First-principles data

Crystal, Symmetry, Method, Result
GaNb36Si23(111) surface, Pmm2, r²SCAN, surface energy 2.39 J/m2
GaSiO3, C2/c, r2SCAN+rVV10, volume 11.1 Å³/atom
Sn3La5C(10-12) surface, P63/mcm, r²SCAN, surface energy 0.78 J/m2
Sr3Mg2In9, Immm, r²SCAN, bulk modulus 41 GPa